Calculated properties

| crystal | symmetry | functional | remark | compression modulus [GPa] |
|---|---|---|---|---|
| ScNi₂P₂ | I4/mmm, tetragonal | PET-OMat-S (machine-learned potential) | - | 157 |
| Ru₂Ni₃AlSi₄ | Cmmm, orthorhombic | PBEsol | - | 224 |
| MgScZr | I4mm, tetragonal | PBEsol | - | 61 |
| Nb₂MoSiGe | Pmc2₁, orthorhombic | PET-OMat-S (machine-learned potential) | - | 188 |
| Li₂CaBr₄ | C2/m, monoclinic | PET-MAD-S 1.6+D3(BJ) (machine-learned potential) | - | 15 |
| La₃AgAl₃Ge₂ | P6̄2m, hexagonal | SevenNet-0 (machine-learned potential) | - | 58 |
| PtCu₂Al | C2/m, monoclinic | PBEsol | - | 180 |
| TaW2Mo8 | C2/m | EAM (force field) | - | 280 |
| ordered Rb₀.₅K₀.₅CuH₂ | F4̄3m, cubic | HSE06 | doubtful: the cell's symmetry or starting geometry may have kept it from a lower structure | 37 |
| Pd₆Au₅Ag | P2/m, monoclinic | EAM (force field) | - | 173 |
| Mn3Fe2Pd2Ni3 | P4mm | PET-OMat-S (machine-learned potential) | - | 151 |
| Cu₆TaVTe₈ | P4̄m2, tetragonal | MACE-MPA-0 (machine-learned potential) | - | 29 |